First-principles data

Crystal	Symmetry	Method	Direct absorption onset at α = 1 μm⁻¹ [eV]	Calculated optical absorption onset relative to Eg [eV]	Direct absorption onset at α = 10 μm⁻¹ [eV]	α_direct at λ = 589 nm [per μm]	Ideal solar cell efficiency for a 0.5 μm thick absorber with direct absorption only [%]
Ni2CoP2O8	P21, monoclinic	r2SCAN+U shifted to the HSE06 gap	4.87	0.13	5.59	0.00	0.0